Calculated properties

Within r2SCAN+rVV10, a surface Ti atom (bonded to 5 O and Cl; 2.7 Å below the adsorbate-free surface's top heavy atom) beside reacted F2 (split into 2 × F (on Ti)) on chlorinated rutile TiO2(110), with 2.6 terminal Cl and 2.6 bridging Cl per nm² (coverage = 0.87/nm2) (remark: other products may be lower) is found to have a min. Ti-O bond distance of 1.80 angstrom, a maximum bond distance r_max(Ti–O) of 1.96 angstrom and a Ti–Cl bond length of 2.76 angstrom.